Simulation summary

Task: estimate the r2SCAN result for Mo$_{2}$AlAgO$_{8}$ (space group C2/c).
Answer: hole mass m$_{h}$ at 15 degrees from [101] 6.3 m_0, hole effective mass along the b axis 13 m_0 and hole mass m$_{h}$ at 4 degrees from [10$\bar{1}$] 18 m_0

Q: What does r²SCAN+rVV10 give for Ag2Ga2TeSe3 (space group C2)?
A: The C$_{11}$ is 73.1 GPa, the C$_{12}$ is 46.6 GPa, the C$_{13}$ is 45.0 GPa, the C$_{22}$ is 69.5 GPa, the C$_{23}$ is 50.3 GPa and the C$_{33}$ is 81.7 GPa.

Task: estimate the r2SCAN result for tetragonal intermetallic ZrRh$_{2}$Cu (space group P4/mmm).
Answer: incompressibility 200 GPa

Task: estimate the r2SCAN result for Ca2CuTaO6 (space group P21/m).
Answer: Im ε$_{inter}$ at ħω = 3 eV 1.6 and Im ε$_{inter}$ at ħω = 5 eV 2.4

Task: estimate the r²SCAN+rVV10 result for Na3Sr3Sb2As (space group P-62m).
Answer: heat of formation -1.0 eV/atom

Task: estimate the r2SCAN result for trigonal intermetallic Ir$_{2}$Cu (space group P$\bar{3}$m1).
Answer: ω$_{p}$ 7.47 eV, root mean square (RMS) electron velocity on the Fermi surface 6.53 ×10⁵ m/s, ρλ 6.02 ×10⁻¹⁶ Ω m², lowest plasma frequency ω$_{p}$ 7.05 eV, maximum plasma frequency 7.67 eV and ρ$_{0λ}$ along the best axis 5.80 ×10⁻¹⁶ Ω m²

Q: What does r²SCAN+rVV10 give for monoclinic cesium silver copper chloride (CsAgCuCl$_{4}$) (space group P2$_{1}$/m)?
A: The heat of formation is -1.2 eV/atom.

Q: What does r2SCAN give for tetragonal intermetallic Mn$_{2}$Fe$_{3}$Zn (space group P4/mmm)?
A: The per-atom electron population of the occupied Mn(3d) states is 5.7, the occupied Mn 3d band centre relative to E$_{F}$ is -2.78 eV, the per-atom electron population of the occupied Fe(3d) states is 6.8, the occupied Fe 3d band centre relative to E$_{F}$ is -2.80 eV, the per-atom electron population of the occupied Zn(3d) states is 10 and the occupied Zn 3d band centre relative to E$_{F}$ is -7.63 eV.